Ba<sub>2</sub>Sr<sub>2</sub>PBr<sub>5</sub> [Immm, #71] by PBEsol (remark: doubtful: the cell and its end members may not have kept one structure) → Sr<sub>4</sub>PBr<sub>5</sub>–Ba<sub>4</sub>PBr<sub>5</sub> mixing energy (C2/m endmembers as reference) -12.90 meV per atom